Li2CdGeS3Se [No. 8]; DFT (r2SCAN); mean electron effective mass: 0.25 electron masses
CaZrO3 (calcium zirconium oxide) [No. 167]; HLE17; mean electron effective mass: 0.91 electron masses
Sc2ZnSiO6 [No. 146]; DFT (r2SCAN); mean electron effective mass: 0.57 electron masses
KRb2Cu3AsP [No. 160]; r2SCAN+D3(BJ)-ATM; mean electron effective mass: 0.46 electron masses
Cd3Zn2Te5 (cadmium zinc telluride) [No. 119]; DFT (r2SCAN); mean electron effective mass: 0.10 electron masses
PbCd3SeTe3 [No. 25]; DFT (r2SCAN); mean electron effective mass: 0.27 electron masses
Cd3Mg2S4Se [No. 160]; SG4; mean electron effective mass: 0.16 electron masses
MoWO6 [P4/n]; r2SCAN+rVV10 (remark: doubtful); mean electron effective mass: 0.30 electron masses
Ba4SSe3 [No. 123]; DFT-PBEsol (remark: doubtful); mean electron effective mass: 0.40 electron masses
Hg4MgS4Te [No. 44]; hybrid DFT (HSE06); mean electron effective mass: 0.06 electron masses
AlB3Sb2As2 [No. 8]; AK13; mean electron effective mass: 0.22 electron masses
HfTiS4 (hafnium titanium sulfide) [No. 31]; GAM; mean electron effective mass: 1.21 electron masses